[DD-PBE0 on HSE06 geometries] monoclinic HfO2 (P2_1/c), pair made of a Cu interstitial and substitutional Lu on the Hf site, charge +1, spin 1/2, about C1 symmetry, nucleus: O with 1 Cu at 1.91 Å and 3 Hf at 2.13 to 2.19 Å, 1.91 Å from the atom with the most spin: ¹⁷O hyperfine coupling (Axx + Ayy + Azz)/3 = -32.4 MHz, A_dip(¹⁷O) (A∥ = A_iso + 2A_dip) = -17.1 MHz, oxygen-17 quadrupole coupling constant (QCC) = -3.25 MHz, spin-up minus spin-down electron count in the atom's Voronoi cell = 0.094 electrons